1. LaNi5Ge3 (Cmcm): r²SCAN volume 14.8 Å³/atom
2. Sn3O4 (P2_1/c): the study of doping limits (r²SCAN+rVV10, against HSE06's band edges) n-type doping limit below the conduction-band bottom -0.30 eV, p-type doping limit above the valence-band top 0.10 eV, lower doping limit -0.30 eV
3. Ba2Rh12Sb7 (P-6): r²SCAN, from the Fermi surface mean plasma frequency 1.55 eV
4. PdGe64 (R-3m), nitrogen at an interstitial site (N_{i}): the study of a defect (r²SCAN, against HSE06's band edges) defect's formation energy in mid-gap, under the growth that favours it 3.05 eV, interstitial's formation energy in mid-gap, from its element 2.02 eV
5. (010) MgZn2Te3 surface (Imm2), against: water: r²SCAN+rVV10 semilocal ionisation energy 5.73 eV, semilocal electron affinity 3.59 eV
6. Ca24MnRu5O36 (P-3): HSE06 calculated band gap 1.95 eV
7. Na3Y(CO3)3 (Ama2): r²SCAN+rVV10 shear modulus 35 GPa, Young's modulus 91 GPa
8. K6HgS4 (P6_3mc), phosphorus at the sulfur position (PS): the study of a defect (r²SCAN+rVV10, against HSE06's band edges) defect's formation energy in mid-gap, under the growth that favours it 1.65 eV